At the HSE06+D3 level, Pb2BeO3 [P321] shows a calculated band gap Eg of 2.02 eV.